Computed values

crystal  space group  experimental value  theory  result
tetragonal MnO  P4_2/mnm  MnO (Fm-3m): density = 5.43 g/cm³ (293 K), cohesive energy = 918.8 kJ/mol (atomization enthalpy from thermochemical formation enthalpies)  DFT (PBE)  density 4.37 g/cm³; energy above competing phases 69 meV/atom; cohesive energy 4.85 eV/atom
cubic CrN2Sc  Fd-3m  -  r2SCAN+rVV10  density 5.23 g/cm³; cohesive energy 6.00 eV/atom
trigonal BaCaO4Si  P3  -  r2SCAN meta-GGA  density 4.39 g/cm³; energy above competing phases 24 meV/atom; cohesive energy 6.16 eV/atom
cubic Ni3PaS4  Pm-3n  -  r2SCAN meta-GGA  density 6.98 g/cm³; energy above competing phases 44 meV/atom; cohesive energy 4.98 eV/atom; states at Fermi level 0.58 per eV per atom
rhombohedral Br2La2Te  R-3m  -  r2SCAN+rVV10  density 5.49 g/cm³; energy above competing phases 37 meV/atom; cohesive energy 4.73 eV/atom; states at Fermi level 0.45 per eV per atom
MgS  R3m  MgS (Fm-3m): density = 2.68 g/cm³ (pycnometry), cohesive energy = 185 kcal/mol, or 4.01 eV per atom (298 K)  r2SCAN meta-GGA  density 2.39 g/cm³; energy above competing phases 181 meV/atom; cohesive energy 3.83 eV/atom
CsHClF  Ima2  -  r2SCAN meta-GGA  density 3.36 g/cm³; cohesive energy 3.27 eV/atom
Rb2ScGaCl6  I4/m  -  r2SCAN+rVV10  density 2.86 g/cm³; cohesive energy 3.80 eV/atom
Na2SnF6  P42/mnm  Na2SnF6 (tetragonal): density = 3.64 g/cm³  r2SCAN meta-GGA  density 3.61 g/cm³; energy above competing phases -61 meV/atom; cohesive energy 4.13 eV/atom
Ba3IrSi3N3  P63/m  -  DFT-LDA  density 4.75 g/cm³; states at Fermi level 0.12 per eV per atom
hexagonal CsI6Ni2Rb  P6_3/mmc  -  r2SCAN+rVV10  density 5.19 g/cm³; energy above competing phases 40 meV/atom; cohesive energy 2.88 eV/atom
triclinic Ho5IO12Sr  P1  -  DFT (PBE)  density 7.55 g/cm³; energy above competing phases -32 meV/atom
monoclinic Br2Se2  P2_1/c  -  r2SCAN+D4  density 4.05 g/cm³; energy above competing phases 5 meV/atom
trigonal Cl2OV2  P-3m1  -  r2SCAN+rVV10  density 3.98 g/cm³; cohesive energy 4.95 eV/atom
Ta2Os  C2/m  -  DFT (PBE)  density 18.19 g/cm³; energy above competing phases 43 meV/atom; cohesive energy 8.51 eV/atom; states at Fermi level 0.59 per eV per atom
monoclinic I4InLi  C2  -  DFT (PBE)  density 2.57 g/cm³; energy above competing phases 7 meV/atom; cohesive energy 2.30 eV/atom
orthorhombic AlO4SiTl  Pnma  -  r2SCAN meta-GGA  density 5.10 g/cm³; energy above competing phases -35 meV/atom; cohesive energy 5.81 eV/atom
Mn4P2Se  Pmmn  -  r2SCAN meta-GGA  density 4.25 g/cm³; energy above competing phases 42 meV/atom; cohesive energy 3.80 eV/atom
triclinic Cl14Co2Fe3  P1  -  r2SCAN+rVV10  density 3.04 g/cm³; energy above competing phases 40 meV/atom; cohesive energy 3.33 eV/atom
durangite (AlAsFNaO4)  -  density = 3.92 g/cm³ (durangite, monoclinic, calculated from X-ray cell)  r2SCAN meta-GGA  density 3.91 g/cm³; energy above competing phases -43 meV/atom; cohesive energy 4.92 eV/atom
orthorhombic Ba2CsI5  Cmcm  Ba2CsI5 (P21/c): density = 4.8 g/cm³  DFT (PBE)  density 3.27 g/cm³; energy above competing phases 31 meV/atom; cohesive energy 3.11 eV/atom
tetragonal HfLaN2  P4/nmm  -  r2SCAN meta-GGA  density 8.76 g/cm³; cohesive energy 6.63 eV/atom; states at Fermi level 0.24 per eV per atom
rock-salt MnTe  Fm-3m  MnTe (P63/mmc): cohesive energy = 585 kJ/mol (heats of formation); MnTe (hexagonal, P63/mmc): density = 6 g/cm³ (298 K)  r2SCAN+rVV10  density 6.23 g/cm³; cohesive energy 3.49 eV/atom
GaInO3 II  -  -  r2SCAN meta-GGA  density 6.71 g/cm³; cohesive energy 4.72 eV/atom